Computed values

- a-SiO₂ slab with 4.1 surface OH per nm², reaction [C4H10O2Si]H* + RuO4 → [C4H10O2Si]ORuO2(OH)* at a full inhibitor layer of butyltrihydroxysilane (bound by Si(nBu)(OH)3 + H* → SiC4H11O2* + H2O; 2.8 per nm²), 1.45 nm² surface unit cell, gas-phase pressure of 10 Pa: transition-state theory on optB88-vdW//r²SCAN+rVV10 (remark: not checked against measurements; one patch of a glass that a learned potential made; the product can fall back, so it assumes a further step that takes 1 s; the slab has a lower form; with estimated vibrations) lg(r_net / s⁻¹) per site, competing pathways excluded, T = 150 °C -6.4, lg(r_net / s⁻¹) per site, competing pathways excluded, T = 250 °C -5.9, lg(r_net / s⁻¹) per site, competing pathways excluded, T = 350 °C -6.8
- bare (0001) face of ruthenium, reaction HfCp(NMe2)3 → C11H22HfN3* + H* (by C-H scission; HfCp(NMe2)3 = (cyclopentadienyl)tris(dimethylamido)hafnium) at a full inhibitor layer of hexanethiol (bound by HexSH → C6H13S* + ½ H2; 5.7 per nm²), 1.57 nm² surface unit cell, gas-phase pressure of 10 Pa: transition-state theory on optB88-vdW//r²SCAN+rVV10 (remark: not checked against measurements; from a constrained structure, not a true saddle; the final products' energy is unknown; the inhibitors move aside, over an unknown barrier; with estimated vibrations) lg(r_net / s⁻¹) per site, competing pathways excluded, T = 150 °C -94.4, lg(r_net / s⁻¹) per site, competing pathways excluded, T = 250 °C -77.7, lg(r_net / s⁻¹) per site, competing pathways excluded, T = 350 °C -66.3
- amorphous Si₃N₄ with surface densities of 4.3 NH₂ and 4.3 NH per nm², reaction [C5H7O2]* + HfCp2Cl2 → Cl* + [C5H7O2]Hf(C5H5)2Cl (HfCp2Cl2 = dichlorobis(cyclopentadienyl)hafnium) at a full inhibitor layer of acetylacetone (enol) (bound by Hacac + NH2* → C5H7O2* + NH3; 3.4 per nm²), less one molecule per cell,, 1.16 nm² surface unit cell, gas-phase pressure of 10 Pa: transition-state theory on optB88-vdW//r²SCAN+rVV10 (remark: not checked against measurements; a higher saddle may lie on the way; a spectator ligand has slipped on or left its metal; from a constrained structure, not a true saddle; its edge-sharing tetrahedra may be unusually reactive; one patch of a glass that a learned potential made; the slab has a lower form; with estimated vibrations) lg(r_net / s⁻¹) per site, competing pathways excluded, T = 150 °C -32.9, lg(r_net / s⁻¹) per site, competing pathways excluded, T = 250 °C -26.7, lg(r_net / s⁻¹) per site, competing pathways excluded, T = 350 °C -22.8